First-principles data

compound; method; remark; calculated Tauc bandgap E_g [eV]; refractive index at a wavelength of 633 nm
Si0.88Sr0.07Ge0.05O1.93 glass; r2SCAN with HSE06's shift; a learned potential made the glass; 6.260; 1.484